## SiPN3 in P21, monoclinic, absolute temperature 300 K
r2SCAN meta-GGA results
frequency below which heat is carried in 100 nm grains (50%): 196 cm-1
frequency below which heat is carried in 100 nm grains (90%): 383 cm-1

## TiTe3O8 (titanium tellurite) in Ia-3, cubic, absolute temperature 300 K
r2SCAN meta-GGA results
frequency below which heat is carried in 100 nm grains (50%): 65 cm-1
frequency below which heat is carried in 100 nm grains (90%): 350 cm-1

## La4NiCo3O12 in P-1, triclinic, absolute temperature 300 K
r2SCAN+U results
frequency below which heat is carried in 100 nm grains (50%): 75 cm-1
frequency below which heat is carried in 100 nm grains (90%): 281 cm-1

## VN (vanadium nitride) in I41md, tetragonal, absolute temperature 600 K
r2SCAN meta-GGA results
frequency below which heat is carried in 100 nm grains (50%): 284 cm-1
frequency below which heat is carried in 100 nm grains (90%): 428 cm-1

## CuPt3O8 in R-3m, rhombohedral, absolute temperature 300 K
r2SCAN+rVV10 results
frequency below which heat is carried in 100 nm grains (50%): 95 cm-1
frequency below which heat is carried in 100 nm grains (90%): 239 cm-1

## alpha-VTeO4, absolute temperature 300 K
r2SCAN+U+rVV10 results
frequency below which heat is carried in 100 nm grains (50%): 70 cm-1
frequency below which heat is carried in 100 nm grains (90%): 316 cm-1

## NiS6F2 in C2/m, monoclinic, absolute temperature 300 K
r2SCAN+rVV10 results
frequency below which heat is carried in 100 nm grains (50%): 85 cm-1
frequency below which heat is carried in 100 nm grains (90%): 164 cm-1

## Ba2Nb2O7 in Cmc21, orthorhombic, absolute temperature 600 K
r2SCAN meta-GGA results
frequency below which heat is carried in 100 nm grains (50%): 95 cm-1
frequency below which heat is carried in 100 nm grains (90%): 384 cm-1

## GdOBr (gadolinium oxybromide) in P4/nmm, tetragonal, absolute temperature 600 K
r2SCAN+rVV10 results
frequency below which heat is carried in 100 nm grains (50%): 77 cm-1
frequency below which heat is carried in 100 nm grains (90%): 427 cm-1

## Ca2HfSnO6 in P21/c, at 600 K
r2SCAN meta-GGA results
frequency below which heat is carried in 100 nm grains (50%): 79 cm-1
frequency below which heat is carried in 100 nm grains (90%): 298 cm-1

## MgZrRhAl in F-43m, cubic, absolute temperature 300 K
r2SCAN meta-GGA results
frequency below which heat is carried in 100 nm grains (50%): 86 cm-1
frequency below which heat is carried in 100 nm grains (90%): 195 cm-1

## Ag3TaSe2S2 in Cmm2, at 300 K
r2SCAN+rVV10 results
frequency below which heat is carried in 100 nm grains (50%): 23 cm-1
frequency below which heat is carried in 100 nm grains (90%): 49 cm-1